compound	space group	case	method	remark	apparent defect formation energy at 300 °C, stoichiometric composition [eV]	Arrhenius formation energy at 300 °C in Al-rich material (0.2 at.% excess Al) [eV]	Arrhenius formation energy at 300 °C in Mo-rich material (0.2 at.% excess Mo) [eV]
Al8Mo3	C2/m	Mo on Al's site paired with interstitial Al, lowest such form found, cell with β = 101°	PBEsol + dilute-defect thermodynamics	not checked against measurements	5.31	6.65	4.07